Bi$_7$O$_{32}$ReV$_8$ (No. 1); HSEsol; theoretical least direct gap: 2.06 eV; density: 6.85 g/cm³; energy above competing phases: 68 meV/atom
(116) As$_2$MnPd$_7$ surface (No. 139); DFT (r2SCAN); surface energy: 1.16 J/m²